Simulation summary

| formula | case | theory | remark | result |
|---|---|---|---|---|
| non-crystalline In-Zn oxide of metal composition In:Zn = 1:1 | In atom (with a share of the trapped electrons; neighbours O at 2.13, 2.14, 2.15 and 2.45 Å; nearest metal Zn at 2.76 Å; 1.9 Å from the defect) at an O vacancy (charge 0; the missing O was bonded to 1 In and 2 Zn; nearest metals Zn at 1.4 Å, Zn at 1.7 Å, In at 1.9 Å, Zn at 3.4 Å and Zn at 3.5 Å) | HSE06 on r2SCAN geometries | such values missed their lab check, which had only other elements; a learned potential made the glass | ¹¹⁵In NMR quadrupolar coupling parameter C_Q 94 MHz; EFG asymmetry parameter η 0.68 |
| amorphous phase of GeS2 | reaction S-S + H2O → S-OH + H-S of one molecule with one S-S bond, at one 2.02 Å bond picked as typical, with the attacked S bonded to 1 S and 1 Ge, and the leaving S to 1 S and 1 Ge at an angle of 105° to the bond | PBE0-D3(BJ) on r2SCAN+rVV10 geometries | a learned potential made the glass; the highest of 2 saddles | computed E_LUMO − E_HOMO at Γ for the TS cell 2.99 eV |
| gas-phase ligand exchange GeH4 + Al(N(CH3)2)3 → GeH3N(CH3)2 + AlH(N(CH3)2)2 | - | PBE0-D3(BJ)//ωB97X-D3(BJ) | not checked against measurements | 298 K reaction enthalpy 76.6 kJ mol⁻¹ |
| a free-standing (-111) film of 6 cation layers cut from monoclinic (P21/c) Hf0.5Zr0.5O2 | Hf and Zr in alternate planes, bare, doped with 1 Ce for Hf per 44 Å² cell, dopants in the middle layers | one-shot HSE06 on r2SCAN+rVV10 orbitals and geometries | not checked against measurements | Ce solution energy with fluorite CeO2 as the Ce source and monoclinic HfO2 as the sink 0.798 eV per Ce |